Calculated properties

In2CrNpO8 (Cmmm) / r2SCAN meta-GGA / calculated Eg^dir 0.69 eV / calculated SOC-corrected band gap 0.64 eV
MnS2 (manganese disulphide) (C2/m) / HSE06 hybrid DFT / calculated Eg^dir 1.10 eV
Ca5Mo2N7 (P-1) / HSE06 hybrid DFT / calculated Eg^dir 2.20 eV / calculated SOC-corrected band gap 2.20 eV
C2H6CoO6 (P2_1/c) / HSE06 hybrid DFT / calculated Eg^dir 4.71 eV
C10H12N2O4S (P-1) / HSE06 hybrid DFT / calculated Eg^dir 3.64 eV / calculated SOC-corrected band gap 3.54 eV
Sr4CaSe5 (I4/mmm) / HSE06 hybrid DFT / calculated Eg^dir 3.09 eV / calculated SOC-corrected band gap 2.88 eV / calculated lowest direct energy gap with spin–orbit effects 2.95 eV
Na2Si3O7 (disodium trisilicate) (P2_1/c) / HSE06 hybrid DFT / calculated Eg^dir 6.17 eV / calculated SOC-corrected band gap 6.14 eV
ScAm3O6 (R-3) / HSE06 hybrid DFT / calculated Eg^dir 2.63 eV
YSc3Se6 (P21/m) / r2SCAN meta-GGA / calculated Eg^dir 0.77 eV
CsDyTe4 (P4/nbm) / HSE06 hybrid DFT (remark: 4f levels left out) / calculated Eg^dir 1.48 eV / calculated SOC-corrected band gap 0.64 eV / calculated lowest direct energy gap with spin–orbit effects 1.42 eV
K3PaGe2Se6 (C2/m) / HSE06 hybrid DFT / calculated Eg^dir 2.25 eV / calculated SOC-corrected band gap 1.99 eV / calculated lowest direct energy gap with spin–orbit effects 2.12 eV
YScCS (P6_3mc) / HSE06 hybrid DFT / calculated Eg^dir 1.18 eV / calculated SOC-corrected band gap 0.58 eV
EuAlTeO6 (P312) / HSE06 hybrid DFT / calculated Eg^dir 3.36 eV
tetragonal erbium digermanate / HSE06 hybrid DFT (remark: 4f levels left out) / calculated Eg^dir 5.77 eV
Fr2MgFe(CN)6 (Fm-3m) / HSE06 hybrid DFT / calculated Eg^dir 6.00 eV / calculated SOC-corrected band gap 5.69 eV / calculated lowest direct energy gap with spin–orbit effects 5.96 eV
Cr2OSe (P2_1/m) / HSE06 hybrid DFT / calculated Eg^dir 2.03 eV